Computed values

At the rev-vdW-DF2 level, an ordered monolayer of the thiol C12H26S (R-SH → RS* + ½ H2, R = dodecyl) on clean W(110) single-crystal surface (4.04 molecules/nm², 2 per cell) (remark: not checked against measurements) shows a SAM formation energy per molecule vs the unfunctionalized surface and gas-phase precursor (negative if exothermic) of -3.34 eV, an area-normalized reaction energy with respect to the uncoated substrate and the vapor (negative values favorable) of -13.5 eV/nm² and a substrate work function before coating of 5.07 eV.